Simulation summary

According to r2SCAN+D3(BJ), C10H4N2S2 [No. 2] (under 2 GPa pressure) has a first-shell H bond distance (max.) of 1.081 angstrom and a relative change in volume ΔV/V0 of -10.21 %.

According to hybrid DFT (HSE06), C4H7BrINTe2 [Cc] (+2% uniaxial strain along [001]) has a first-shell H bond distance (max.) of 1.095 angstrom and a mean lateral strain ε_lat of -0.131 %.

According to HSE06+D3, C4H2N4S4 [No. 15] (under 1.5 GPa pressure) has a first-shell H bond distance (max.) of 1.082 angstrom and a relative change in volume ΔV/V0 of -10.60 %.

According to HSE06+D3, C10H12N2O8S2 [P-1] (+2% biaxial strain in the (001) plane) has a first-shell H bond distance (max.) of 1.081 angstrom.

According to r2SCAN+D3(BJ), C28H22O2S4 [No. 14] has a first-shell H bond distance (max.) of 1.091 angstrom.

At the DFT (r2SCAN) level, LaCoH5 [No. 71] shows a first-shell H bond distance (max.) of 1.907 angstrom.

At the r2SCAN+D3(BJ) level, C3H3IO2 [No. 64] (under 0.5 GPa pressure) shows a first-shell H bond distance (max.) of 1.083 angstrom and a relative change in volume ΔV/V0 of -4.150 %.

At the HSE06+D3 level, C16H4Cl4N4 [P-1] (at 4 GPa) shows a first-shell H bond distance (max.) of 1.079 angstrom and a relative change in volume ΔV/V0 of -18.10 %.